DFT results

Ni2Al3 [P-3m1, No. 164], O atoms dispersed at random in the lattice interstices, 12.0 per 100 lattice sites, begun near sites of Ni, with those atoms pushed between the sites instead by LDA on PBEsol geometries (remark: not fully relaxed) => change in energy per interstitial if begun instead on the site that a learned potential chose 0.79 eV, ΔE/interstitial, DFT-search starting site minus original starting site 0.57 eV